| Compound | Symmetry | Case | Method | Result |
|---|---|---|---|---|
| rhombohedral ordered Sn1.5Ge1.5N4 | R-3m | - | GLLB-SC | calculated minimum direct band gap 1.970 eV |
| orthorhombic vanadium niobium selenide (VNbSe4) | Cmmm | - | DFT (PBEsol) | formation energy per atom -0.62 eV atom⁻¹ |
| tetragonal europium manganese cobalt arsenide (EuMnCoAs2) | I-4m2 | [110] axis strained uniaxially by +1.2% | DFT (PBEsol) | maximum local spin moment 6.666 μB; total energy per atom referenced to zero strain 1.261 meV/atom; stress along the uniaxial loading direction (positive for tension) 2.113 GPa |
| Sn2C3Si3 | Cm | - | WC | average DOS within approximately ±0.2 eV of the Fermi level 0.137 states/eV per atom |